DFT results

When the (001) surface of Ta3GeSi5 (C2) (19.9 Å film) is calculated with PBE, the density of states within about 0.2 eV of the Fermi level is 0.540 states/eV per atom. We ran MACE-MPA-0+D3(BJ) (machine-learned potential) on BaSrZrTiO6 (I-4) and found that its volume is 13.5 Å³/atom. We ran LDA on a (111)-oriented AcH2 surface (Fm-3m) (6.7 Å film) (remark: doubtful: it includes the strain energy of another functional's geometry) and found that its surface energy is 0.75 J/m2. When zinc-blende GaBi is calculated with r²SCAN, the density of states within about 0.2 eV of the Fermi level is 0.063 states/eV per atom. We ran LDA on HfMoCO (P3m1) and found that its density of states within about 0.4 eV of the Fermi level is 0.421 states/eV per atom. We ran PBE on a (11-20)-oriented LiBiO3 surface (R-3c) (10.8 Å film) and found that its electron affinity is 7.36 eV. When the (11-20) surface of NaTaO3 (R3c) (5.5 Å film) is calculated with PBE0@PBE, the ionization potential is 7.33 eV. When Sb substituting for C in C (Fd-3m) (1 in 54) is calculated with PET-MAD-S 1.6 (machine-learned potential), the substitution energy is 13.24 eV. When WMoTeS3 (P3m1) is calculated with HSE06, the calculated band gap is 0.89 eV. When a neutral Al vacancy in AlAs (Cmc2_1) (under -1% of biaxial strain in the (10-10) plane, 32-atom cell, Al-rich) is calculated with PET-OMat-S (machine-learned potential), the formation energy is 3.96 eV. When a neutral Ag vacancy in AuAg (R-3m) (32-atom cell) is calculated with PBE, the mean outward shift of the defect site's first shell of neighbours is -0.038 Å and the largest shift of a host atom is 0.044 Å. When Mg-site Bi (6-fold site) in Mg2Sn3O8 (P6_3mc) (1 in 4) is calculated with PBEsol+D3, the calculated widest gap near the Fermi level is 1.613 eV and the calculated gap between filled and empty levels is 0.000 eV. We ran MACE-MPA-0 (machine-learned potential) on CuSnAs2 (I-42d) and found that its bulk modulus is 60 GPa. When Re-site Nb in ReO3 (P6_322) (under +1.5% of biaxial strain in the (0001) plane, 25% Nb) is calculated with PBEsol, the lattice constant a is 4.920 Å, the lattice constant c is 4.478 Å, the mean distance from the doped site to its 6 nearest neighbours is 1.972 Å and the change in volume per atom is 1.823 %. We ran PBE on α-LiFeO2-type LiInO2 and found that its calculated smallest direct gap is 2.580 eV. When a neutral Ge-on-Sn antisite (next to 1 Ge and 3 Si) in Sn2GeSi7 (Cm) (30-atom cell) is calculated with AM05, the density of states within about 0.4 eV of the Fermi level is 0.080 states/eV per atom. We ran LDA on TaMoSe4 (P-6m2) and found that its density of states within about 0.4 eV of the Fermi level is 0.367 states/eV per atom. We ran PET-OMat-S (machine-learned potential) on Sc4InN5 (C2/m) and found that its volume is 11.8 Å³/atom. We ran PBE+D4 on a (101)-oriented Bi2O2Se surface (I4/mmm) (11.1 Å film) and found that its electron affinity is 3.17 eV. When the (0001) surface of hcp Al (P63/mmc) (11.7 Å film) is calculated with PBEsol, the work function is 4.18 eV. When Al (fcc, Fm-3m) is measured, the work function is 4.08 eV. When In2AsO5 (P-1) is calculated with MACE-MPA-0 (machine-learned potential), the volume is 13.9 Å³/atom. When CsK (P4/mmm) is calculated with WC, the density of states within about 0.2 eV of the Fermi level is 0.946 states/eV per atom and the mean Fermi velocity is 4.910 10⁵ m/s. We ran r²SCAN on Sb-site S in Ga3As2Sb (P3m1) (1 in 4) and found that its calculated widest gap near the Fermi level is 0.307 eV and its calculated gap between filled and empty levels is 0.000 eV. We ran PBEsol on NaAgCo2O4 (C2/m) and found that its volume is 9.8 Å³/atom.